Simulation summary

[optB86b-vdW on r2SCAN geometries] orthorhombic RhSi (rhodium silicide) (Pnma), W_Si (remark: not checked against measurements): defect formation energy of dissolved W, chemical potentials fixed by bulk W and bulk Si = 3.46 eV
[RPBE on r2SCAN geometries] an extra Sb atom in amorphous TiB2, relaxed from the largest voids, mean over sites (remark: not checked against measurements; a learned potential made the glass; an estimate, as the glass settled further at some sites; the glass settled further at some sites): solution energy referenced to bulk Sb = 1.72 eV
[optB86b-vdW on r2SCAN geometries] Ti5Si3 (P63/mcm), Hf on Ti's site, the lowest of the inequivalent sites, rich limits set by the pure elements or spontaneous vacancies, ignoring other compounds (remark: not checked against measurements): dissolution energy of Hf from bulk Hf (Ti-rich) = -0.07 eV, dissolution energy of Hf from bulk Hf (Si-rich) = -1.31 eV
[r2SCAN+rVV10] ZrSiO4 with an amorphous structure, one Ar atom, lowest-energy site in one cell, centered 1.95 Å from the nearest atom of the pristine glass, shortest contact Ar–O 2.77 Å (remark: not checked against measurements; a learned potential made the glass; bonds of the glass change): energy of solution from the gas phase (negative if energetically favourable) = 0.33 eV, zero-point energy correction to the solution energy = 0.02 eV
[RPBE on r2SCAN geometries] hexagonal MoP (molybdenum phosphide) (P-6m2), Re_i (remark: not checked against measurements): solution energy of Re relative to bulk Re = 7.15 eV
[RPBE on rescaled r2SCAN geometries] orthorhombic MoN (molybdenum mononitride) (Pnma), V_N–O complex, O coordinated by 6 Mo and 3 N, vacancy formation energy included, O from H2O releasing H2, removed N referenced to elemental N (remark: not checked against measurements; the defect's cell may have distorted, which slightly raises its energy): solution energy without ZPE correction = 1.38 eV, solution energy E_sol with r²SCAN ZPE = 1.16 eV
[r2SCAN] tetragonal IrO2 (iridium oxide) (P4_2/mnm), V_O–C complex, C coordinated by 3 Ir and 1 O, vacancy formation energy included, C from CH4 releasing H2, removed O referenced to elemental O (remark: not checked against measurements): solution energy without ZPE correction = 4.30 eV, ZPE-corrected solution energy = 3.77 eV
[r2SCAN] extra cobalt atom in amorphous SiOₓ where x = 1.75, charge state q = +3, electron chemical potential at midgap, average over the cells' most stable sites (remark: not checked against measurements; the glass is a bond-switching model; charge or spin leaves the guest in some cells): solution energy referenced to bulk Co = 8.62 eV, solution energy relative to a free cobalt atom = 4.00 eV
[RPBE on rescaled r2SCAN geometries] cubic NbC (niobium carbide) (Fm-3m), V_Nb–B complex, B neighboring 3 C, incl. Nb vacancy formation, μ_B from B2H6 with H2 as product, μ_Nb from pure Nb (remark: not checked against measurements; the defect's cell may have distorted, which slightly raises its energy): solution energy without ZPE correction = 4.46 eV, solution energy E_sol with r²SCAN ZPE = 4.15 eV
[r2SCAN] hexagonal MoC (molybdenum monocarbide) (P-6m2), Ag_C (remark: not checked against measurements): solution energy of Ag relative to bulk Ag and diamond = 8.96 eV
[RPBE on r2SCAN geometries] Ni2Al3 (P-3m1), Hf on Al's site, the lowest of the inequivalent sites (remark: not checked against measurements): defect formation energy of dissolved Hf, chemical potentials fixed by bulk Hf and bulk Al = 0.95 eV
[r2SCAN] tetragonal W2N (ditungsten nitride) (I4_1/amd), Ni_W (remark: not checked against measurements; the host's order may not be its lowest; the ideal crystal is unstable in this method): defect formation energy of dissolved Ni, chemical potentials fixed by bulk Ni and bulk W = 0.16 eV
[r2SCAN+rVV10 on r2SCAN geometries] Ir atom inserted into amorphous La2Hf2O7, charge state q = +3, electron chemical potential at midgap, average over the cells' most stable sites (remark: not checked against measurements; a learned potential made the glass; the glass settled further in some cells): solution energy referenced to bulk Ir = 3.71 eV, solution energy relative to a free iridium atom = -3.87 eV
[optB86b-vdW on r2SCAN geometries] orthorhombic TiSi2 (titanium disilicide) (Cmcm), Ni_Si, lowest-energy inequivalent site, rich limits bounded by the elemental phases or spontaneous vacancy formation, competing compounds not considered (remark: not checked against measurements): dissolution energy of Ni from bulk Ni (Ti-rich) = -1.42 eV, dissolution energy of Ni from bulk Ni (Si-rich) = -0.57 eV
[r2SCAN] Mo3Al (Pm-3n), Pd on Al's site (remark: not checked against measurements): defect formation energy of dissolved Pd, chemical potentials fixed by bulk Pd and bulk Al = 1.46 eV
[RPBE on r2SCAN geometries] cubic AuAl2 (purple plague) (Fm-3m), Cr_Al, rich limits from the elemental reference phases or the onset of spontaneous vacancy formation, neglecting secondary compound phases (remark: not checked against measurements): dissolution energy of Cr from bulk Cr (Au-rich) = 0.75 eV, dissolution energy of Cr from bulk Cr (Al-rich) = 1.38 eV
[RPBE on r2SCAN geometries] hexagonal ZrB2 (zirconium diboride) (P6/mmm), Fe_Zr, rich limits from the elemental reference phases or the onset of spontaneous vacancy formation, neglecting secondary compound phases (remark: not checked against measurements; may not be converged with the cell's size): dissolution energy of Fe from bulk Fe (Zr-rich) = 3.80 eV, dissolution energy of Fe from bulk Fe (B-rich) = 0.81 eV
[PBEsol on r2SCAN geometries] cubic TaC (tantalum carbide) (Fm-3m), Ir_C (remark: not checked against measurements): solution energy of Ir relative to bulk Ir and diamond = 5.04 eV
[PBEsol on r2SCAN geometries] an extra Ru atom in amorphous TiSi2O6, charge +3, Fermi level at mid-gap, mean over cells' lowest sites (remark: not checked against measurements; a learned potential made the glass): solution energy referenced to bulk Ru = 3.78 eV, solution energy relative to a free ruthenium atom = -3.98 eV
[PBE0-D3(BJ) on r2SCAN+rVV10 geometries] amorphous GeS2, one NH3 molecule, at one cell's lowest site, centred 2.81 Å from the nearest atom of the undisturbed glass, closest contact N to Ge 2.00 Å (remark: not checked against measurements; a learned potential made the glass; bonds of the glass change): energy of solution from the gas phase (negative if energetically favourable) = -1.31 eV
[DD-PBE0 on r2SCAN geometries] Co atom inserted into amorphous Ge2As3Se5, charge state q = +2, electron chemical potential at midgap, average over the cells' most stable sites (remark: not checked against measurements; a learned potential made the glass; the guest binds to a flaw of the glass in some cells): solution energy relative to a free cobalt atom = -3.33 eV
[PBEsol on rescaled r2SCAN geometries] Au (Fm-3m), C trapped at a vacancy, C next to 5 Au, including the vacancy's formation, C taken from diamond (remark: not checked against measurements): solution energy without ZPE correction = 4.52 eV
[r2SCAN] Ti2AlN (P63/mmc), V on Ti's site (remark: not checked against measurements): defect formation energy of dissolved V, chemical potentials fixed by bulk V and bulk Ti = 0.84 eV
[RPBE on r2SCAN geometries] Mo3Si (Pm-3n), Fe on Si's site, rich limits set by the pure elements or spontaneous vacancies, ignoring other compounds (remark: not checked against measurements): dissolution energy of Fe from bulk Fe (Mo-rich) = 0.26 eV, dissolution energy of Fe from bulk Fe (Si-rich) = 1.49 eV